At the DFT (r2SCAN) level, interstitial iron atom at a 30° Shockley partial dislocation in Si [Fd$\bar{3}$m] (Burgers vector 1/6⟨112⟩, line along ⟨110⟩, glide plane (111), core structure: glide set, with its core atoms paired along the line, one defect per 15.4 Å of line) shows a distance from Fe to its nearest atom (in the bulk, charge +1) of 2.41 Å, a Löwdin charge of Fe (in the bulk, charge +1) of 0.77 e and a Hirshfeld moment of Fe (in the bulk, charge +1) of 2.46 μB.